Simulation summary

compound; symmetry; method; result
Al4YGd3O12; Pm, no. 6; r²SCAN; "field gradient Vzz (Y) -6.75 ×10²¹ V/m²; field gradient's asymmetry (Y) 0.30"
LaSe2F; Pm, no. 6; r2SCAN+rVV10; "shear modulus 13.0 GPa; Young's modulus 35.3 GPa; Poisson ratio 0.36; density 5.23 g/cm³; hydrostatic bulk modulus 37.1 GPa; universal anisotropy index 1.9"
CoFeHf4; I422, no. 97; r²SCAN; "mean Bader basin volume (Hf) 17.3 Å³; mean Bader basin volume (Fe) 19.3 Å³; mean Bader basin volume (Co) 19.3 Å³"
Zn9Y2Ca; R-3m, no. 166; r²SCAN; volume 18 Å³/atom